Q: What does DFT (r2SCAN) give for a neutral vacant Rh site in rhodium(III) fluoride (RhF3) (space group Fd-3m) (supercell size: 32 atoms)?
A: The mean outward relaxation of the nearest neighbours around the defect is 0.046 Å and the largest atomic shift in the host crystal is 0.132 Å.

Task: estimate the hybrid DFT (HSE06) result for YbVO3 (space group Pnma) (remark: doubtful).
Answer: computed band gap 0.94 eV

Q: What does HSE12 give for a neutral Sn vacancy (next to 6 S) in a sheet of Sn2PtS5Se (27-atom cell)?
A: The computed largest energy gap near the Fermi level is 2.056 eV and the computed highest occupied to lowest unoccupied eigenvalue gap is 2.056 eV.

Task: estimate the hybrid DFT (HSE06) result for an Y5SnSe4(100) slab (space group I4/m) (thickness t = 13.7 Å).
Answer: computed band gap 0.00 eV

Q: What does DFT (r2SCAN) give for Pd5Zn (space group C2/m)?
A: The average DOS within approximately ±0.4 eV of the Fermi level is 1.096 states/eV per atom, the arithmetic mean of the Voigt and Reuss shear moduli is 47.57 GPa, the polycrystalline Young's modulus (Hill) is 130.9 GPa, the Voigt-Reuss-Hill Poisson ratio ν_VRH is 0.376, the longitudinal sound velocity vl (polycrystalline) is 4.608 km s⁻¹ and the transverse acoustic velocity vT in polycrystalline form is 2.053 km s⁻¹.

Task: estimate the DFT-PBEsol result for Cu4SiGeTe6 (space group Cm).
Answer: average DOS within approximately ±0.4 eV of the Fermi level 0.222 states/eV per atom, arithmetic mean of the Voigt and Reuss shear moduli 24.22 GPa, polycrystalline Young's modulus (Hill) 64.03 GPa, ω_max(Γ) of the simulation cell 338.5 cm^-1, Cu2GeTe3–Cu2SiTe3 mixing energy (Imm2 endmembers as reference) -0.960 meV atom⁻¹ and Voigt-Reuss-Hill Poisson ratio ν_VRH 0.322

Task: estimate the DFT-PBEsol result for N incorporated on the S sublattice (site 2 of 3) in a sheet of Sn2S3Te (substituted fraction x = 1/18) (remark: doubtful).
Answer: work function φ 5.48 eV

Q: What does DFT (r2SCAN) give for a neutral vacant Pt site in RuPt (space group P4/nmm) (supercell size: 36 atoms)?
A: The mean outward relaxation of the nearest neighbours around the defect is -0.046 Å and the largest atomic shift in the host crystal is 0.094 Å.